{"formula": "HfWMo2Si8", "sg": "Cmmm", "xc": "DFT-r2SCAN", "cell parameter a [angstrom]": 6.496, "unit-cell parameter b [angstrom]": 16.02, "c-axis lattice parameter [angstrom]": 3.228}
{"formula": "NbVW2", "sg": "F-43m", "xc": "r²SCAN+SOC", "density of states within about 0.4 eV of the Fermi energy [states/eV per atom]": 0.865}